First-principles data

compound, symmetry, system, functional, remark, result, experiment
SnSi11, C222, +1.5% biaxial strain in the (001) plane, DFT-PBEsol, -, volume 16.3 Å³ per atom, -
PbTaCSn, "R3m, #160", -, vdW-DF-C09, doubtful: it includes the strain energy of another functional's geometry, formation energy 0.32 eV per atom, -
Cd2SSe, P4/mmm, -, PW91, -, bulk modulus 68 GPa, -
ordered Cd0.5Zn0.5S, "P3m1, #156", uniaxial strain ε = +2% along [0001], DFT-PBEsol, -, "energy relative to the unstrained cell 2.528 meV/atom; uniaxial stress, positive in tension 1.991 GPa", -
V2NbMoO8, "Cmmm, #65", uniaxial strain ε = +0.8% along [001], DFT-PBEsol, -, magnetic moment 0.30 μB per atom, -
4H-Ge, -, -, DFT (LDA), doubtful: it includes the strain energy of another functional's geometry, energy relative to the P43212 structure -100.7 meV/atom, -
ordered PtSi0.75Ge0.25, "Pm, #6", biaxially strained by -1.5% in the (001) plane, DFT-PBE, -, "density of states within about 0.2 eV of the Fermi level 0.244 states/eV per atom; energy relative to the unstrained cell 5.616 meV/atom; mean in-plane stress, positive in tension -3.793 GPa", -
GeSi4, R-3m, -1.5% uniaxial strain along [1-100], optB88-vdW, -, calculated smallest direct gap 1.245 eV, -
Hf3ZrCN3, "Pmm2, #25", biaxially strained by -1% in the (001) plane, DFT-PBEsol, -, lattice constant a 3.178 Å; lattice constant b 4.481 Å; lattice constant c 6.470 Å; density 12.27 g/cm³; mean distance to the nearest neighbour 2.238 Å; shortest distance from Zr to its first shell of neighbours 2.241 Å, -
HfVN2, "P4/mmm, #123", ferromagnetic, hybrid DFT (HSE06), -, magnetic moment 0.51 μB per atom, -
Ta2O5, Cmmm, at 5 GPa, DFT-PBEsol, -, mean electronic relative permittivity 5.450; lowest optical phonon at the zone centre (negative if imaginary) -26.81 cm⁻¹, Ta2O5 (phase not stated) at ambient pressure: electronic permittivity 4.84 (refractive index squared)
La2ScAlO6, "C2/m, #12", biaxially strained by +3% in the (100) plane, DFT (LDA), -, volume 12.1 Å³ per atom, -